## CaMgSc (space group P4/nmm, No. 129)
r2SCAN meta-GGA results
shear modulus: 23.1 GPa
Young's modulus: 55.9 GPa
Poisson ratio: 0.21
density: 2.06 g/cm³
hydrostatic bulk modulus: 31.9 GPa
universal anisotropy index: 0.54

## BF5In2 (space group Cm, No. 8)
r²SCAN+rVV10 results
shear modulus: 13.4 GPa
Young's modulus: 34.8 GPa
Poisson ratio: 0.30
density: 4.29 g/cm³
hydrostatic bulk modulus: 28.5 GPa
universal anisotropy index: 2.6

## Zn7Zr (space group P4/mmm, No. 123)
r2SCAN meta-GGA results
shear modulus: 36.0 GPa
Young's modulus: 96.5 GPa
Poisson ratio: 0.34
density: 7.50 g/cm³
hydrostatic bulk modulus: 99.5 GPa
universal anisotropy index: 0.70

## AlBaO8P2 (space group P-3m1, No. 164)
r2SCAN meta-GGA results
shear modulus: 45.5 GPa
Young's modulus: 116 GPa
Poisson ratio: 0.27
density: 3.62 g/cm³
hydrostatic bulk modulus: 72.9 GPa
universal anisotropy index: 0.86

## Ca4Ni3(CN)2C (space group C2/m)
r2SCAN meta-GGA results
shear modulus: 37.9 GPa
Young's modulus: 98.8 GPa
Poisson ratio: 0.30
density: 3.74 g/cm³
hydrostatic bulk modulus: 82.4 GPa
universal anisotropy index: 2.0

## IrLa6S5 (space group C2/m, No. 12)
r²SCAN+rVV10 results
shear modulus: 36.3 GPa
Young's modulus: 94.7 GPa
Poisson ratio: 0.30
density: 6.39 g/cm³
hydrostatic bulk modulus: 80.4 GPa
universal anisotropy index: 0.41

## Ba6IrIn2 (space group P21/c)
r2SCAN meta-GGA results
shear modulus: 7.4 GPa
Young's modulus: 19.2 GPa
Poisson ratio: 0.29
density: 4.91 g/cm³
hydrostatic bulk modulus: 14.9 GPa
universal anisotropy index: 0.79

## O3VZn (space group Pnma, No. 62)
r²SCAN+U results
shear modulus: 106 GPa
Young's modulus: 272 GPa
Poisson ratio: 0.29
density: 5.66 g/cm³
hydrostatic bulk modulus: 209 GPa
universal anisotropy index: 0.22

## La8PtZn2 (space group C2/m, No. 12)
r2SCAN meta-GGA results
shear modulus: 12.9 GPa
Young's modulus: 34.9 GPa
Poisson ratio: 0.35
density: 7.05 g/cm³
hydrostatic bulk modulus: 38.5 GPa
universal anisotropy index: 0.98

## ZrMnAl5 (space group P4/mmm)
r2SCAN meta-GGA results
shear modulus: 68.4 GPa
Young's modulus: 167 GPa
Poisson ratio: 0.22
density: 3.98 g/cm³
hydrostatic bulk modulus: 99.5 GPa
universal anisotropy index: 0.41

## P2Pd4Pt3 (space group P-1, No. 2)
r2SCAN meta-GGA results
shear modulus: 37.5 GPa
Young's modulus: 105 GPa
Poisson ratio: 0.40
density: 12.7 g/cm³
hydrostatic bulk modulus: 174 GPa
universal anisotropy index: 2.8

## Ba2CoN2 (space group I4/mmm, No. 139)
r2SCAN meta-GGA results
shear modulus: 27.3 GPa
Young's modulus: 71.5 GPa
Poisson ratio: 0.31
density: 5.46 g/cm³
hydrostatic bulk modulus: 61.5 GPa
universal anisotropy index: 0.36

## P2Ru3Ti (space group Pmc21, No. 26)
r2SCAN meta-GGA results
shear modulus: 92.3 GPa
Young's modulus: 246 GPa
Poisson ratio: 0.33
density: 8.54 g/cm³
hydrostatic bulk modulus: 240 GPa
universal anisotropy index: 0.84

## Ag2Ca5Ge (space group I4/mcm, No. 140)
r2SCAN meta-GGA results
shear modulus: 16.9 GPa
Young's modulus: 43.8 GPa
Poisson ratio: 0.29
density: 3.55 g/cm³
hydrostatic bulk modulus: 34.9 GPa
universal anisotropy index: 1.0

## NiO4Te (space group P21/c, No. 14)
r²SCAN+U results
shear modulus: 93.2 GPa
Young's modulus: 235 GPa
Poisson ratio: 0.26
density: 6.29 g/cm³
hydrostatic bulk modulus: 159 GPa
universal anisotropy index: 1.5

## GaNiS2 (space group P-4m2, No. 115)
r2SCAN meta-GGA results
shear modulus: 37.7 GPa
Young's modulus: 99.2 GPa
Poisson ratio: 0.32
density: 4.46 g/cm³
hydrostatic bulk modulus: 89.3 GPa
universal anisotropy index: 0.82

## Al10CeRu2 (space group Cmcm, No. 63)
r2SCAN meta-GGA results
shear modulus: 83.6 GPa
Young's modulus: 203 GPa
Poisson ratio: 0.21
density: 4.80 g/cm³
hydrostatic bulk modulus: 117 GPa
universal anisotropy index: 0.11

## Mg5N8Nb3 (space group R-3m, No. 166)
r2SCAN meta-GGA results
shear modulus: 151 GPa
Young's modulus: 364 GPa
Poisson ratio: 0.21
density: 5.12 g/cm³
hydrostatic bulk modulus: 206 GPa
universal anisotropy index: 0.22

## Ga4NiPd2Y (space group R-3m, No. 166)
r2SCAN meta-GGA results
shear modulus: 35.0 GPa
Young's modulus: 95.4 GPa
Poisson ratio: 0.36
density: 8.12 g/cm³
hydrostatic bulk modulus: 112 GPa
universal anisotropy index: 3.4

## C9H11N3O2 (space group Cc, No. 9)
r²SCAN+rVV10 results
shear modulus: 5.5 GPa
Young's modulus: 14.4 GPa
Poisson ratio: 0.30
density: 1.43 g/cm³
hydrostatic bulk modulus: 11.2 GPa
universal anisotropy index: 5.2

## FeHfMgSc (space group P4mm, No. 99)
r2SCAN meta-GGA results
shear modulus: 36.1 GPa
Young's modulus: 92.5 GPa
Poisson ratio: 0.28
density: 6.46 g/cm³
hydrostatic bulk modulus: 66.8 GPa
universal anisotropy index: 2.2

## Ag4Zn (space group Immm, No. 71)
r2SCAN meta-GGA results
shear modulus: 25.1 GPa
Young's modulus: 69.8 GPa
Poisson ratio: 0.39
density: 9.91 g/cm³
hydrostatic bulk modulus: 105 GPa
universal anisotropy index: 2.6

## CdTe2Zn (space group R3m, No. 160)
r²SCAN+rVV10 results
shear modulus: 17.9 GPa
Young's modulus: 47.5 GPa
Poisson ratio: 0.33
density: 5.74 g/cm³
hydrostatic bulk modulus: 46.1 GPa
universal anisotropy index: 0.83

## AsCo2NSr (space group Cmcm, No. 63)
r2SCAN meta-GGA results
shear modulus: 64.6 GPa
Young's modulus: 158 GPa
Poisson ratio: 0.22
density: 6.61 g/cm³
hydrostatic bulk modulus: 94.5 GPa
universal anisotropy index: 0.26

## FeO4Zn3 (space group Amm2, No. 38)
r²SCAN+U results
shear modulus: 31.3 GPa
Young's modulus: 87.5 GPa
Poisson ratio: 0.40
density: 5.47 g/cm³
hydrostatic bulk modulus: 142 GPa
universal anisotropy index: 3.4

## CrS2Sn (space group R-3m, No. 166)
r2SCAN meta-GGA results
shear modulus: 27.8 GPa
Young's modulus: 73.4 GPa
Poisson ratio: 0.32
density: 4.67 g/cm³
hydrostatic bulk modulus: 65.6 GPa
universal anisotropy index: 1.9

## C7H7N5O2S (space group P-1, No. 2)
r²SCAN+rVV10 results
shear modulus: 6.9 GPa
Young's modulus: 17.5 GPa
Poisson ratio: 0.27
density: 1.66 g/cm³
hydrostatic bulk modulus: 12.4 GPa
universal anisotropy index: 3.7

## LaO2SSc (space group P4mm, No. 99)
r2SCAN meta-GGA results
shear modulus: 40.0 GPa
Young's modulus: 106 GPa
Poisson ratio: 0.32
density: 4.48 g/cm³
hydrostatic bulk modulus: 95.8 GPa
universal anisotropy index: 1.6

## PtTe2 (space group P63mc, No. 186)
r²SCAN+rVV10 results
shear modulus: 22.9 GPa
Young's modulus: 59.3 GPa
Poisson ratio: 0.29
density: 9.45 g/cm³
hydrostatic bulk modulus: 37.9 GPa
universal anisotropy index: 2.2
experimental value: PtTe2 (CdI2 type, P-3m1): density 9.8 g/cm³ (single crystal, slightly Pt-deficient, trace S, hydrostatic weighing)

## Ag2BiSbSr (space group P4/nmm, No. 129)
r²SCAN+rVV10 results
shear modulus: 19.2 GPa
Young's modulus: 51.9 GPa
Poisson ratio: 0.35
density: 7.87 g/cm³
hydrostatic bulk modulus: 57.7 GPa
universal anisotropy index: 0.23

## Ba3Ge2Zn4 (space group C2/m, No. 12)
r2SCAN meta-GGA results
shear modulus: 23.8 GPa
Young's modulus: 59.6 GPa
Poisson ratio: 0.25
density: 5.41 g/cm³
hydrostatic bulk modulus: 39.8 GPa
universal anisotropy index: 0.22

## Rh3TaZr2 (space group Immm, No. 71)
r2SCAN meta-GGA results
shear modulus: 64.7 GPa
Young's modulus: 175 GPa
Poisson ratio: 0.35
density: 10.6 g/cm³
hydrostatic bulk modulus: 193 GPa
universal anisotropy index: 0.66